First-principles data

Calculations on V<sub>2</sub>ThSi<sub>2</sub>C (space group P4/mmm, No. 123) with r²SCAN yield a per-atom electron population of the occupied Th(6d) states of 2.8, a per-atom electron population of the occupied Th(5f) states of 0.6, a Th 5f-band center vs. E<sub>F</sub> (occupied states) of -1.85 eV, a per-atom electron population of the occupied V(3d) states of 3.9, a V 3d-band center vs. E<sub>F</sub> (occupied states) of -2.34 eV and a per-atom electron population of the occupied Si(3p) states of 2.8.
Calculations on Sn<sub>4</sub>InBa (space group F-43m, No. 216) with r²SCAN yield a per-atom electron population of the occupied Ba(5p) states of 6.0, a Ba 5p-band center vs. E<sub>F</sub> (occupied states) of -14.12 eV, a per-atom electron population of the occupied In(5s) states of 1.7, an In 5s-band center vs. E<sub>F</sub> (occupied states) of -4.56 eV, a per-atom electron population of the occupied In(5p) states of 1.5 and an In 5p-band center vs. E<sub>F</sub> (occupied states) of -3.06 eV.
With r²SCAN, we obtain for Cu2InAlSe2S2 (space group P1) a per-atom electron population of the occupied Cu(3d) states of 9.8, a copper 3d band centre (filled states only, valence band top at zero) of -1.63 eV, a per-atom electron population of the occupied In(5s) states of 1.0, an indium 5s band centre (filled states only, valence band top at zero) of -6.92 eV, a per-atom electron population of the occupied In(5p) states of 1.5 and a per-atom electron population of the occupied Al(3p) states of 1.6.
With r2SCAN+rVV10, we obtain for Co<sub>2</sub>NiTe<sub>6</sub> (space group P-31m, No. 162) a per-atom electron population of the occupied Ni(3d) states of 8.8, a Ni 3d-band center vs. E<sub>F</sub> (occupied states) of -2.51 eV, a per-atom electron population of the occupied Co(3d) states of 8.0, a Co 3d-band center vs. E<sub>F</sub> (occupied states) of -1.71 eV, a per-atom electron population of the occupied Te(5s) states of 1.9 and a Te 5s-band center vs. E<sub>F</sub> (occupied states) of -11.63 eV.
With r²SCAN, we obtain for Fe<sub>9</sub>W<sub>2</sub>Nb (space group R-3m, No. 166) a per-atom electron population of the occupied Nb(4d) states of 4.3, a Nb 4d-band center vs. E<sub>F</sub> (occupied states) of -2.61 eV, a per-atom electron population of the occupied W(5d) states of 5.1, a W 5d-band center vs. E<sub>F</sub> (occupied states) of -2.68 eV, a per-atom electron population of the occupied Fe(3d) states of 6.7 and a Fe 3d-band center vs. E<sub>F</sub> (occupied states) of -2.71 eV.
Calculations on C<sub>12</sub>H<sub>15</sub>NO<sub>5</sub> (space group P2<sub>1</sub>, No. 4) with r2SCAN+rVV10 yield a per-atom electron population of the occupied C(2p) states of 2.6, a carbon 2p band centre (filled states only, valence band top at zero) of -5.47 eV, a per-atom electron population of the occupied H(1s) states of 0.7, a hydrogen 1s band centre (filled states only, valence band top at zero) of -5.86 eV, a per-atom electron population of the occupied O(2p) states of 4.6 and an oxygen 2p band centre (filled states only, valence band top at zero) of -3.96 eV.
With r²SCAN, we obtain for BaS<sub>2</sub>C<sub>2</sub>N<sub>2</sub> (space group C2/c, No. 15) a per-atom electron population of the occupied S(3p) states of 4.4 and a sulfur 3p band centre (filled states only, valence band top at zero) of -1.78 eV.
With r2SCAN+U, we obtain for CuAsTeO6 (space group P-31c) a per-atom electron population of the occupied Cu(3d) states of 9.9, a Cu 3d-band center vs. E<sub>F</sub> (occupied states) of -0.73 eV, a per-atom electron population of the occupied As(4s) states of 0.7, an As 4s-band center vs. E<sub>F</sub> (occupied states) of -11.99 eV, a per-atom electron population of the occupied As(4p) states of 1.2 and an As 4p-band center vs. E<sub>F</sub> (occupied states) of -7.83 eV.
Calculations on Rh<sub>2</sub>SiAs (space group Pmn2<sub>1</sub>, No. 31) with r²SCAN yield a per-atom electron population of the occupied Rh(4d) states of 8.3, a Rh 4d-band center vs. E<sub>F</sub> (occupied states) of -3.30 eV, a per-atom electron population of the occupied Si(3p) states of 2.6, a Si 3p-band center vs. E<sub>F</sub> (occupied states) of -4.21 eV, a per-atom electron population of the occupied As(4s) states of 1.6 and an As 4s-band center vs. E<sub>F</sub> (occupied states) of -12.24 eV.
With r²SCAN, we obtain for ZnLaSi (space group Pmmm, No. 47) a per-atom electron population of the occupied La(5d) states of 2.4, a La 5d-band center vs. E<sub>F</sub> (occupied states) of -1.93 eV, a per-atom electron population of the occupied La(4f) states of 0.1, a La 4f-band center vs. E<sub>F</sub> (occupied states) of -1.70 eV, a per-atom electron population of the occupied Zn(3d) states of 9.9 and a Zn 3d-band center vs. E<sub>F</sub> (occupied states) of -7.42 eV.
Calculations on Pb2NiPaS5 (space group Cmc21) with r²SCAN yield a per-atom electron population of the occupied Pb(6s) states of 1.9, a lead 6s band centre (filled states only, valence band top at zero) of -7.69 eV, a per-atom electron population of the occupied Pb(6p) states of 1.4, a per-atom electron population of the occupied Ni(3d) states of 8.7, a nickel 3d band centre (filled states only, valence band top at zero) of -1.80 eV and a per-atom electron population of the occupied Pa(6d) states of 2.8.
With r²SCAN, we obtain for Al<sub>4</sub>Cu<sub>15</sub>Si (space group P4/mmm, No. 123) a per-atom electron population of the occupied Cu(3d) states of 9.7, a Cu 3d-band center vs. E<sub>F</sub> (occupied states) of -3.58 eV, a per-atom electron population of the occupied Al(3p) states of 2.7, an Al 3p-band center vs. E<sub>F</sub> (occupied states) of -4.16 eV, a per-atom electron population of the occupied Si(3p) states of 3.4 and a Si 3p-band center vs. E<sub>F</sub> (occupied states) of -4.42 eV.